First-principles data

formula; symmetry; theory; inelastic lifetime τ of 2 eV electrons in the G0W0 approximation [fs]; λ_IMFP of electrons at an energy of 2 eV (G0W0) [nm]; λ_IMFP of electrons at an energy of 5 eV (G0W0) [nm]; G0W0 hole lifetime at 2 eV [fs]; inelastic scattering length of holes at 2 eV in the G0W0 approximation [nm]
hexagonal SrPd₃Zn₂; #191; G₀W₀@r2SCAN; 8.5; 6.1; 1.4; 16.1; 3.4